LaCuO$_2$ [P6$_3$/mmc, No. 194]; DFT (PBEsol); strong optical absorption onset E$_{onset}$ at 10 μm⁻¹ 2.783 eV; reflectance at 589 nm 18.83 %; 589 nm refractive index 2.533; k at 589 nm 0.000; 193 nm refractive index 2.004; k at 193 nm 0.911
CsGa$_6$ [Pm$\bar{3}$m, No. 221]; hybrid DFT (HSE06); calculated bandgap energy 0.0 eV
HP-clinoenstatite MgSiO$_3$, +2% biaxial strain parallel to (100); DFT (r2SCAN); a 9.394 Å; unit cell dimension b 8.975 Å; unit-cell edge length c 5.087 Å; mass density 3.206 g/cm^3; average nearest-neighbor distance 1.702 Å; smallest first-neighbour distance of magnesium 1.994 Å [observed: unstrained MgSiO3 (enstatite, Pbca): density = 3190 kg/m³]
DyZnSi [P$\bar{6}$m2, No. 187]; DFT (PBEsol); average volume per atom 19 Å³ per atom
TaNbCo4 [P63mc], no spin; DFT-LDA; calculated bandgap energy 0.0 eV
FePdMg2N [P4/mmm]; MACE-MPA-0 (machine-learned potential); C$_{44}$ 56.50 GPa; Poisson's ratio (Hill) 0.295; aggregate compressional wave velocity V$_P$ 5.325 km s⁻¹; aggregate shear-wave velocity V$_S$ 2.870 km s⁻¹; Debye temperature (elastic) 402.3 K
Tl2AgRhCl6 [Fm-3m]; ωB97X; calculated bandgap energy 7.3 eV
V$_3$CoN$_2$ [P6$_3$/mmc, No. 194], lattice parameters set to V$_3$ZnN$_2$ values; DFT (r2SCAN) (remark: doubtful); average nearest-neighbor distance 2.129 Å; ⟨d⟩ from the Co site to its 12 NNs 2.752 Å
MoRu$_3$Si$_2$ [P4/mmm, No. 123]; DFT (PBEsol); C$_{33}$ 460.6 GPa; C$_{44}$ 124.4 GPa; Poisson's ratio (Hill) 0.294; aggregate compressional wave velocity V$_P$ 7.001 km s⁻¹; aggregate shear-wave velocity V$_S$ 3.779 km s⁻¹; Debye temperature (elastic) 534.7 K
MnCoGe [P63/mmc]; DFT (r2SCAN); magnetic moment 1.4 μ_B/atom [observed: saturation moment per atom = 0.9 μB (Ni2In type)]
chalcopyrite CuGaS$_2$ [I$\bar{4}$2d, No. 122]; DFT (r2SCAN); conduction-band effective mass 0.17 m_0 [observed: electron mass = 0.13 m_e (phase-shift-difference)]
pavonite (AgBi$_3$S$_5$), -1.5% biaxial strain parallel to (100); DFT (PBEsol); harmonic mean of the directional hole effective masses 0.508 m_0; strain energy 2.426 meV per atom; average in-plane stress (tensile positive) -1.059 GPa
Ca$_2$MgPt$_4$Ge$_3$ [P$\bar{4}$m2, No. 115]; r2SCAN+SOC (remark: doubtful: it includes the strain energy of another functional's geometry); formation energy from the elements -0.9 eV atom⁻¹
C$_7$H$_{10}$O$_5$ [P2$_1$, No. 4], P = 6 GPa; HSE06+D3(BJ); calculated bandgap energy 6.1 eV
SrZn$_2$Au$_2$Al$_2$ [R$\bar{3}$m, No. 166]; DFT (PBEsol); average volume per atom 20 Å³ per atom
Ru$_3$CoAl$_4$ [I4/mmm, No. 139], +1.5% biaxial strain parallel to (110); DFT (r2SCAN); electronic density of states near the Fermi level (within about 0.2 eV) 0.613 states/eV per atom; strain energy 6.622 meV per atom; average in-plane stress (tensile positive) 5.541 GPa